When the chlorine-on-oxygen substitutional defect in InGaZnO₄ (amorphous, low density, 5.53 g/cm³) (site: O, original bonds: O–Ga 1.81 Å, O–Ga 1.90 Å, O–In 2.14 Å) is calculated with HSE06 (remark: a learned potential made the glass; not checked against measurements; one site in one model), the reaction energy ΔE for V_O (charge 0) + ½Cl₂ → filled site (charge +1) with E_F at the conduction band minimum (negative if favourable) is -1.70 eV and the reaction energy ΔE for V_O (charge +2) + ½Cl₂ → filled site (charge +1) with E_F at the conduction band minimum (negative if favourable) is -1.41 eV.
We ran r²SCAN on HSE06 geometries on the Ba-F pair (Ba_Hf–Fᵢ) in baddeleyite-type HfO₂ (charge 0, spin 1/2, about C1 symmetry, nucleus: Hf with 7 O at 2.05 to 2.19 Å, 2.08 Å from the atom with the most spin) (remark: a lower, rearranged state exists; the isotropic part lacks core polarization) and found that its isotropic hyperfine coupling constant of ¹⁷⁷Hf is -24.0 MHz and its axial part (A∥ − A_iso)/2 of the ¹⁷⁷Hf hyperfine tensor is 0.53 MHz.
When an F atom (bonded to Ti; accepting an H bond from O; one of 4 alike) of intact adsorbed TiF4 on α-quartz SiO₂(0001) with a geminal silanol density of 9.7 nm⁻² (coverage = 0.70/nm2) is calculated with HSE06 ΔSCF on r²SCAN+rVV10 geometries (remark: not checked against measurements), the E_B(F 1s) − E_B(F 1s, F bonded to Ti in TiF₄ gas) is -2.61 eV.
We ran binary-encounter-Bethe (BEB) theory on G0W0 levels//ωB97X-D3(BJ) on gaseous SiI4 (name: silicon tetraiodide) (remark: this method missed its lab check) and found that its peak electron-impact total ionization cross section (TICS) is 25.2 Å².